{"formula": "a shorted capacitor of polar (Pca21) Hf0.5Zr0.5O2 (001) between Ti-ended TiN(111) electrodes", "case": "8 cation planes thick, ordered alloy, rock-salt TiN strained to fit the film, abrupt single-domain model, polarization counted from cubic fluorite, with 1/2 O removed and 1/2 N added for each outermost cation at its top interface", "xc": "spin-polarized r2SCAN+rVV10 on geometries relaxed without spin", "remark": "not checked against measurements", "energy asymmetry between the polar states, E(P_up) − E(P_down) [J/m2]": -0.13}
{"formula": "short-circuited TiN(111)/wz-Al0.67Sc0.33N(0001)/TiN(111) heterostructure with each electrode terminated by its Ti plane", "case": "8 cation planes thick, ordered alloy with zigzag chains of the rarer cation, rock-salt TiN strained to fit the film, single domain, with Ga in place of all the outermost cations at its top interface", "xc": "PBEsol on r2SCAN+rVV10 geometries", "remark": "not checked against measurements; the electrode is strained by up to 5.6%; an interface reacted", "energy asymmetry between the polar states, E(P_up) − E(P_down) [J/m2]": -1.46}
{"formula": "a shorted capacitor of polar (Pca21) ZrO2 (111) between Ru(0001) electrodes", "case": "6 cation planes thick, hcp Ru strained to fit the film, abrupt single-domain model, polarization counted from cubic fluorite, with 1/2 O removed and 1/2 N added for each outermost cation at its top interface", "xc": "PBEsol with a finer k-mesh on r2SCAN+rVV10 geometries", "remark": "not checked against measurements", "energy asymmetry between the polar states, E(P_up) − E(P_down) [J/m2]": -0.25}
{"formula": "Pt(111)/wz-Al0.67Sc0.33N(0001)/Pt(111) heterostructure under short-circuit conditions", "case": "8 cation planes thick, ordered alloy with zigzag chains of the rarer cation, fcc Pt strained to fit the film, abrupt single-domain model, with Hf in place of all the outermost cations at its top interface", "xc": "spin-polarized r2SCAN+rVV10 on geometries relaxed without spin", "remark": "not checked against measurements", "energy asymmetry between the polar states, E(P_up) − E(P_down) [J/m2]": -0.77}